[r2SCAN+rVV10] α-In2Se3-type AlInS2Se monolayer, atomic planes S/Al/Se/In/S from bottom to top, relaxed starting from the polar arrangement, bottom metal 4-fold, top metal 6-fold coordinated (remark: not checked against measurements; another form is lower than the polar one): distance between the top and bottom atomic planes = 6.23 Å, Δz of the middle anion above the metals' average = 0.249 Å, out-of-plane polarization P_2D (positive upward) = -16.72 pC/m, V(top vacuum) − V(bottom vacuum) = -1.889 V
[r2SCAN+rVV10] single layer of Al2Se3 adopting an α-In2Se3-type lattice, relaxed starting from the polar arrangement, bottom metal 4-fold, top metal 6-fold coordinated (remark: not checked against measurements): distance between the top and bottom atomic planes = 6.21 Å, Δz of the middle anion above the metals' average = 0.357 Å, out-of-plane polarization P_2D (positive upward) = -17.25 pC/m, V(top vacuum) − V(bottom vacuum) = -1.948 V
[r2SCAN+rVV10] single CuInP2S6-type layer of AgGaP2Se6, structure relaxed starting from a polar configuration (remark: not checked against measurements; it has no polar well): distance between the top and bottom atomic planes = 3.43 Å, V(top vacuum) − V(bottom vacuum) = 0.000 V